Calculated properties

Ca2AlTaO6 in C2/m
functional: r2SCAN meta-GGA
hole mass (along b): 1.2 m_e
hole mass (along c): 1.3 m_e
hole mass (normal to the bc plane): 20 m_e

NaMgBeF5 in C2/c
functional: r2SCAN meta-GGA
hole mass (along [10−1]): 8.7 m_e
hole mass (at 6° from [101]): 17 m_e
hole mass (along b): 50 m_e

IrSF in R3m
functional: r²SCAN+rVV10
hole mass (in the ab plane): 3.2 m_e
hole mass (along c): 0.44 m_e

rhombohedral samarium technetium oxide Sm$_6$TcO$_{12}$ in R$\bar{3}$
functional: r2SCAN meta-GGA
hole mass (in the ab plane): 35 m_e
hole mass (along c): 3.5 m_e

triclinic rubidium gadolinium chloride RbGdCl$_4$ in P$\bar{1}$
functional: r²SCAN+rVV10
hole mass (at 11° from the normal to the ac plane): 2.2 m_e
hole mass (at 17° from a): 4.5 m_e
hole mass (at 15° from the normal to the ab plane): 13 m_e

triclinic copper(II) hexafluorotitanate (CuTiF$_6$) in P$\bar{1}$
functional: r2SCAN meta-GGA
hole mass (at 28° from the normal to the bc plane): 9.6 m_e
hole mass (at 8° from c): 22 m_e

trigonal strontium manganese platinum oxide SrMnPtO$_6$ in P312
functional: r2SCAN meta-GGA
hole mass (in the ab plane): 8.9 m_e
hole mass (along c): 19 m_e

KCoTeO6 in P312
functional: r²SCAN+U
hole mass (in the ab plane): 2.1 m_e
hole mass (along c): 6.9 m_e

PrScTeO6 in P-31c
functional: r2SCAN meta-GGA
hole mass (in the ab plane): 3.1 m_e
hole mass (along c): 3.8 m_e

triclinic chromium titanium niobium oxide Cr$_3$Ti$_3$Nb$_2$O$_{16}$ in P1
functional: r²SCAN+U
hole mass (at 19° from the normal to the bc plane): 3.7 m_e
hole mass (at 4° from [011]): 8.2 m_e
hole mass (at 12° from [1−11]): 12 m_e

monoclinic barium zinc chloride Ba$_2$ZnCl$_6$ in P2$_1$/c
functional: r²SCAN+rVV10
hole mass (at 15° from the normal to the ab plane): 2.9 m_e
hole mass (along b): 8.1 m_e
hole mass (at 15° from a): 10 m_e

triclinic Cd$_4$Te$_4$O$_{14}$ in P$\bar{1}$
functional: r2SCAN meta-GGA
hole mass (at 3° from a): 3.0 m_e
hole mass (at 25° from the normal to the ac plane): 7.7 m_e
hole mass (at 21° from [1−1−1]): 13 m_e

monoclinic rubidium yttrium plutonium oxide Rb$_2$YPuO$_4$ in P2/m
functional: r2SCAN meta-GGA
hole mass (at 9° from a): 14 m_e
hole mass (at 9° from the normal to the ab plane): 46 m_e

hexagonal francium tin arsenide FrSnAs in P6$_3$mc
functional: r²SCAN+rVV10
hole mass (in the ab plane): 0.47 m_e
hole mass (along c): 0.14 m_e

tetragonal lithium silver gallium selenide LiAgGa$_2$Se$_4$ in I$\bar{4}$
functional: r2SCAN meta-GGA
hole mass (in the ab plane): 1.1 m_e
hole mass (along c): 1.0 m_e

Ag2Cd3(P2O7)2 in P-1
functional: r2SCAN meta-GGA
hole mass (at 4° from [01−1]): 2.0 m_e
hole mass (at 8° from [011]): 17 m_e